Calculated properties

vdW-DF3-opt2 run on β-Al2TiO5 (Cmcm), +1% uniaxial strain along [001] finished: calculated smallest direct gap = 3.300 eV
PET-OMat-S (machine-learned potential) run on CrNb5 (Cmmm, no. 65), at a pressure of 10 GPa (remark: without LO-TO splitting) finished: highest zone-center phonon = 266 cm-1
DFT (r2SCAN) run on AgAuScY (P4mm, no. 99) finished: lattice constant a = 3.491 Å, lattice constant c = 7.043 Å, density = 8.484 g/cm³, mean distance to the nearest neighbour = 2.971 Å
DFT-PBEsol run on SrIrFeB2 (I-4m2) finished: magnetic moment = 0.09 μB/atom
hybrid DFT (HSE06) run on CMoZr2 (P-6m2, no. 187) finished: calculated band gap = 0.00 eV
DFT-PBEsol run on AlHSe2 (Cm, no. 8) finished: calculated band gap = 1.92 eV
PBEsol+SOC run on MnPt (Pmma, no. 51) finished: density of states within about 0.4 eV of the Fermi level = 0.609 states/eV per atom, largest spin moment on one atom = 3.587 μB, largest orbital moment on one atom, in size = 0.038 μB [measured: MnPt (P4/mmm): ordered moment = 4.3 μB (for Mn, atomically ordered)]
DFT (r2SCAN) run on AsCu4Mg4P3 (I4mm, no. 107) finished: electron effective mass = 0.72 m_e
DFT (LDA) run on cadmium thiogallate (CdGa2S4) finished: calculated smallest direct gap = 2.134 eV [measured: smallest direct gap = 3.25 eV (thiogallate, 300 K, forbidden transition, optical)]
Stillinger-Weber (force field) run on Hg4Se5TeZn2 (P3m1, no. 156) finished: lowest optical phonon at the zone centre (negative if imaginary) = 21.96 cm⁻¹
HISS+SOC run on Br6CsGeSc (P312, no. 149), strained +4.5% in shear between [11-20] and [0001] finished: calculated smallest direct gap = 4.290 eV
PET-MAD-S 1.6 (machine-learned potential) run on Ti2V2CN3 (Pm) finished: lowest optical phonon at the zone centre (negative if imaginary) = 157.6 cm⁻¹
TASK run on F8MgSrZn2 (Cmmm, no. 65), under biaxial strain of +2.4% in the (001) plane finished: calculated smallest direct gap = 7.545 eV
DFT (r2SCAN) run on AlCu2Ta (P4/mmm, no. 123) finished: elastic Debye temperature = 378.7 K
GAM run on CsRbHOCl (P1), +1.5% biaxial strain in the (001) plane, other dimensions held finished: lowest optical phonon at the zone centre (negative if imaginary) = 37.67 cm⁻¹
DFT (r2SCAN) run on Ca6S5 (C2/m, no. 12) finished: lowest optical phonon at the zone centre (negative if imaginary) = 128.6 cm⁻¹, mean lattice thermal conductivity at 300 K = 10.69 W/(m K), mean lattice thermal conductivity at 300 K with a single isotope of each element = 11.10 W/(m K)
HISS+SOC run on HfNa2O6Se (R-3, no. 148), lattice fixed to that of Na2HfTeO6 (remark: without LO-TO splitting) finished: highest zone-center phonon = 856 cm-1
rVV10 run on PtSe6Sn2 (P-31m, no. 162), under biaxial strain of +1.5% in the (0001) plane (remark: without LO-TO splitting) finished: highest zone-center phonon = 206 cm-1
GW (G₀W₀@LDA) run on Cd2MgSeTe2 (P3m1, no. 156) finished: calculated band gap = 1.52 eV
DFT-PBEsol run on FeGeRuTi (F-43m, no. 216), +3% strain along [001], no Poisson relaxation finished: energy relative to the unstrained cell = 13.56 meV/atom, uniaxial stress, positive in tension = 10.92 GPa
HISS run on As8Ca3Ga4Sr3 (C2, no. 5) finished: volume = 25.6 Å³/atom
PBEsol+DMFT run on B2InTi2 (Cmmm, no. 65) finished: calculated band gap = 0.00 eV
DFT-PBEsol run on BiCuRb2 (Cmcm, no. 63) finished: elastic Debye temperature = 111.0 K
vdW-DF3-opt2 run on Co2NiZr2 (Immm, no. 71) finished: density of states within about 0.2 eV of the Fermi level = 1.150 states/eV per atom